When a neutral vacancy on the As sublattice (site 1 of 6) in monoclinic Al<sub>5</sub>In<sub>2</sub>As<sub>6</sub>Sb (Cm, No. 8) (42-atom cell) is calculated with r²SCAN (remark: doubtful), the total magnetization of the cell is 1 Bohr magnetons.

We ran rMS-RPBEl on SnGeSi4C4 (Cm) and found that its density of states within about 0.4 eV of the Fermi energy is 0.087 states/eV per atom.